[r²SCAN] hexagonal In2Ca (space group No. 194): volume = 27.1 Å³ per atom
[TASK] PbBiSbB2O7 (space group R3): calculated smallest direct gap = 3.856 eV